A Zn atom (bonded to 5 O; 2.55 Å from the defect) at interstitial H (charge +1; as a hydroxyl; nearest metals Zn at 2.4 Å, Zn at 2.5 Å, Zn at 2.5 Å, Zn at 2.6 Å and Zn at 2.6 Å) in amorphous In-Zn oxide (In:Zn = 1:5) was studied in HSE06 on r2SCAN geometries (remark: such values missed their lab check; a learned potential made the glass; includes a lasting rearrangement of the glass), where its ⁶⁷Zn quadrupolar coupling constant C_Q equals 22.3 MHz.

A Zn atom (bonded to 4 O; 3.50 Å from the defect) at interstitial H (charge +1; as a hydroxyl; nearest metals Ga at 2.5 Å, Zn at 2.6 Å, Zn at 2.9 Å, Zn at 2.9 Å and Zn at 3.0 Å) in gallium zinc oxide (amorphous, 1 Ga per 5 Zn) was studied in r²SCAN (remark: such values missed their lab check; a learned potential made the glass), where its ⁶⁷Zn quadrupolar coupling constant C_Q equals -13.1 MHz and its η (EFG) equals 0.82.

A Zn atom (neighbours O at 1.92, 1.95 and 1.97 Å; H at 1.63 Å; nearest metal Ga at 3.09 Å; 1.63 Å from the defect) at an O vacancy holding one H (charge -1; as H on metal; the missing O was bonded to 1 Ga and 3 Zn; nearest metals Zn at 1.7 Å, Zn at 1.9 Å, Ga at 2.2 Å, Zn at 2.6 Å and Ga at 3.2 Å) in gallium zinc oxide (amorphous, 1 Ga per 1 Zn) was studied in r²SCAN (remark: such values missed their lab check; a learned potential made the glass; metals trap two of the electrons), where its ⁶⁷Zn quadrupolar coupling constant C_Q equals -16.6 MHz and its η (EFG) equals 0.30.

Within r²SCAN, a Zn atom (with a share of the trapped electrons; neighbours O at 1.95, 1.99 and 2.08 Å; nearest metal Zn at 2.48 Å; 1.68 Å from the defect) at an O vacancy (charge 0; the missing O was bonded to 4 Zn; nearest metals Zn at 1.6 Å, Zn at 1.7 Å, Zn at 1.8 Å, Zn at 2.4 Å and Zn at 3.4 Å) in indium zinc oxide (amorphous, 1 In per 2 Zn) (remark: such values missed their lab check; a learned potential made the glass; the sign means little, as η is near 1) is found to have a ⁶⁷Zn quadrupolar coupling constant C_Q of -16.9 MHz and a η (EFG) of 0.87.

A Zn atom (bonded to 3 O and 1 H; to 4 O without the defect; 1.66 Å from the defect) at an O vacancy with one H 3.4 Å away (charge -1; as H on metal; the missing O was bonded to 4 Zn; the metals nearest to the vacant site are In at 1.8 Å, Zn at 1.9 Å, Zn at 1.9 Å, Zn at 2.7 Å and Zn at 3.1 Å) in indium zinc oxide (amorphous, 1 In per 3 Zn) was studied in r²SCAN (remark: such values missed their lab check; a learned potential made the glass; it may ionize in a larger cell; metals trap two of the electrons, and in HSE06 such forms are almost never as stable as charge +1), where its ⁶⁷Zn quadrupolar coupling constant C_Q equals 15.5 MHz and its η (EFG) equals 0.52.

A Zn atom (bonded to 4 O at 1.95 to 1.98 Å) in In-Ga-Zn oxide (amorphous, 1:3:6 metal atomic ratio) (non-defective cell, melt-quench realization 5) was studied in LAK on r2SCAN geometries (remark: such values missed their lab check; a learned potential made the glass), where its ⁶⁷Zn quadrupolar coupling constant C_Q equals 11.0 MHz.

Within LAK on r2SCAN geometries, a Zn atom (bonded to 4 O; 3.32 Å from the defect) at an O vacancy (charge +2; the missing O was bonded to 1 Ga and 3 Zn; nearest metals Zn at 2.3 Å, Zn at 2.8 Å, Zn at 3.3 Å, Zn at 3.3 Å and Zn at 3.6 Å) in amorphous Ga-Zn oxide (Ga:Zn = 1:2) (remark: such values missed their lab check; a learned potential made the glass; includes a lasting rearrangement of the glass) is found to have a ⁶⁷Zn quadrupolar coupling constant C_Q of 21.9 MHz.